Simulation summary

1. Au at the Σ5 symmetric tilt grain boundary on the (310) plane with [001] tilt axis in fcc Cu, area per solute atom of 0.81 nm²: RPBE (remark: the same calculation in r2SCAN missed its lab check) impurity segregation energy from substitutional solution in bulk copper, energetically most favourable site (negative if bound) -0.52 eV
2. Bi segregant at the N-terminated Cu(111)/WC-type TaN(0001) coincidence interface, solute coverage 1 atom per 0.66 nm², 4:3 coincidence cell, 30° rotation, TaN strained -0.6% and -0.6%: PBEsol (remark: not checked against measurements; an idealized interface, with no sites tried inside the TaN) impurity segregation energy from substitutional solution in bulk copper, energetically most favourable site (negative if bound) 0.11 eV